Calculated properties

At the DFT (PBE) level, Hf_Nb in Nb2W2Mo [I4/mmm] (with 25% hafnium) shows a DOS within ~0.4 eV of EF of 0.630 states/eV per atom.
At the DFT (PBEsol) level, AuAgIn [F-43m] (remark: doubtful) shows a DOS within ~0.4 eV of EF of 0.363 states/eV per atom.
According to r2SCAN+rVV10, zincblende SnGe has a DOS within ~0.4 eV of EF of 0.035 states/eV per atom and an enthalpy of mixing ΔH_mix with respect to pure Fd-3m germanium and Fd-3m tin of 28.14 meV atom⁻¹.
At the DFT (PBE) level, Ti4NbN5 [Immm] shows a DOS within ~0.4 eV of EF of 0.450 states/eV per atom.
According to DFT (PBE), FeCo3S8 [R-3] has a DOS within ~0.4 eV of EF of 0.424 states/eV per atom, a spin polarisation of the electronic states near the Fermi level of 62.51 % and a maximum spin magnetic moment on a single atom of 0.842 μB.
According to DFT (r2SCAN), C_N (next to 6 Nb) in TaNb3N4 [P-6m2] (1/16 substitution) (remark: doubtful) has a DOS within ~0.4 eV of EF of 0.160 states/eV per atom.
According to DFT (LDA), Si_C^{×} (site 3 of 3) in SiC [C2] (supercell of 30 atoms) has a DOS within ~0.4 eV of EF of 0.162 states/eV per atom.
At the optB88-vdW level, N_Se (next to 3 W) in TaWSe2Te2 [P3m1] (25% N doping, +2% biaxial strain in the (0001) plane) shows a DOS within ~0.4 eV of EF of 0.447 states/eV per atom.